Simulation summary

Si$_{3}$C(11$\bar{2}$0) in R3m, 9.9-Å-thick slab / WC / DOS within ~0.2 eV of E$_{F}$ 0.299 states/eV per atom
B1 niobium carbide(001), 6.7-Å-thick slab / PBEsol / DOS within ~0.2 eV of E$_{F}$ 0.393 states/eV per atom
SnSb$_{2}$S$_{2}$Te$_{2}$ in R$\bar{3}$m / r2SCAN / DOS within ~0.2 eV of E$_{F}$ 0.142 states/eV per atom
rock-salt thorium mononitride(001) in Fm$\bar{3}$m, 5.1-Å-thick slab / r2SCAN / DOS within ~0.2 eV of E$_{F}$ 1.024 states/eV per atom
V$_{2}$CO$_{2}$ in I$\bar{4}$m2, 2D form, thickness 1 layer / PBE+D3(BJ) / DOS within ~0.2 eV of E$_{F}$ 0.763 states/eV per atom / degree of spin polarisation around E$_{F}$ 47.89 % / largest on-site spin moment 0.431 μB
beta-gold monoselenide(010) in C2/m, 3.7-Å-thick slab / PBEsol / DOS within ~0.2 eV of E$_{F}$ 0.215 states/eV per atom
CoIr2 in P-3m1 / WC / DOS within ~0.2 eV of E$_{F}$ 1.080 states/eV per atom / average electron speed at the Fermi level 4.639 10⁵ m/s / degree of spin polarisation around E$_{F}$ -15.09 % / largest on-site spin moment 1.400 μB
TiCo2Al2 in I4mm / revPBE / DOS within ~0.2 eV of E$_{F}$ 0.717 states/eV per atom
MoAsI in R3m, 2D form, 5L / PBE+D3(BJ) / DOS within ~0.2 eV of E$_{F}$ 0.362 states/eV per atom
intermetallic LaGa$_{2}$ in Imma / r2SCAN / DOS within ~0.2 eV of E$_{F}$ 0.571 states/eV per atom
intermetallic WNi(110) in P4/mmm, 11.3-Å-thick slab / LDA (VWN) (remark: doubtful) / DOS within ~0.2 eV of E$_{F}$ 0.922 states/eV per atom
NiPS$_{3}$ (nickel phosphorus trisulfide) in C2/m, 2D form, thickness 1 layer / LDA (remark: not the ground state) / DOS within ~0.2 eV of E$_{F}$ 0.614 states/eV per atom / degree of spin polarisation around E$_{F}$ 4.87 % / largest on-site spin moment 0.930 μB
fcc ruthenium / PBE / DOS within ~0.2 eV of E$_{F}$ 1.114 states/eV per atom / average electron speed at the Fermi level 6.648 10⁵ m/s
intermetallic AuAlGa(110) in F$\bar{4}$3m, 4.3-Å-thick slab / WC / DOS within ~0.2 eV of E$_{F}$ 0.460 states/eV per atom
B2 RhAl in Pm-3m, (110) surface, 4.2 Å film / PBE / DOS within ~0.2 eV of E$_{F}$ 0.583 states/eV per atom
intermetallic PdCd$_{3}$, (111)-oriented film, thickness ≈ 7 Å, Hg substituted for the outermost Cd / PBEsol (remark: doubtful) / DOS within ~0.2 eV of E$_{F}$ 0.383 states/eV per atom